Formula; Symmetry; System; Functional; Remark; Result
As6 B2 Ga3 In1; Pm; -; GGA-PBEsol; -; average DOS within approximately ±0.4 eV of the Fermi level 0.050 states/eV per atom
Cd1 Se4 Sn3; P4/mmm; (110)-oriented surface, t_film = 14.7 Å; r2SCAN meta-GGA; -; "average nearest-neighbor distance 2.819 Å; vertical distance between the film's topmost and bottommost nuclei 11.82 Å; minimum distance between any two atoms 2.744 Å"
TlMnAlF6; P312; O substituting for F, 1 in 18; r2SCAN+rVV10; -; "net magnetic moment of the simulation cell (spin only) 14 μB; max. atomic spin moment m_s 4.415 μB"
Mn1 Sn2 Y6; P-62m; (10-10)-oriented surface, t_film = 20.9 Å; HISS; -; WF 3.16 eV
Cd2 S2 Se3 Zn3; Imm2; (100)-oriented surface, t_film = 8.0 Å; BEEF-vdW; doubtful: it includes the strain energy of another functional's geometry; surface formation energy 0.35 J/m2
As1 Ga2 N1; R3m; -; GGA-PBEsol; -; average DOS within approximately ±0.2 eV of the Fermi level 0.131 states/eV per atom
Ba2 Ca1 S3 Se1 Sr1; Pm; -; r2SCAN meta-GGA; -; formation energy -2.40 eV per atom
Au1 Ir2 Zn4; Cmmm; neutral Zn vacancy (11-fold site), 28-atom simulation cell; r2SCAN meta-GGA; -; average DOS within approximately ±0.4 eV of the Fermi level 0.362 states/eV per atom
Bi1 In1 Te1; Pnma; (010)-oriented surface, t_film = 6.7 Å; HSE06 hybrid DFT; -; electron affinity χ 3.79 eV
TiIrRhGa; I-4m2; Cr substituting for Ti, 1 in 8; GGA-PBEsol; -; "lattice parameter along the a axis 4.055 Å; lattice parameter c 6.767 Å; average nearest-neighbor distance at the 12-coordinate dopant site 2.698 Å; volumetric strain based on volume per atom -0.520 %"
Cd1 Mg3 O8 Sn2; C2/m; Si-for-Sn substitution, substitution level 1/4; HSE06 hybrid DFT; -; "calculated largest gap near E_F 3.186 eV; calculated highest occupied to lowest unoccupied eigenvalue gap 3.186 eV"
Co3 Ta1; I4/mmm; (100)-oriented surface, t_film = 3.6 Å; r2SCAN meta-GGA; -; "average DOS within approximately ±0.2 eV of the Fermi level 0.903 states/eV per atom; spin polarization near the Fermi level -42.62 %; max. atomic spin moment m_s 1.713 μB"